First-principles data

formula; case; method; shortest Mg–Rh interatomic distance [Å]; Bader-analysis charge state of the magnesium solute (negative = electrons gained) [e]; additional expansion perpendicular to the boundary plane vs. the clean boundary [Å]
Mg impurity in a Σ5(001) twist boundary of FCC Rh; substituted for Rh, areal solute concentration 1.38 atoms/nm²; r²SCAN; 2.77; 1.61; 0.01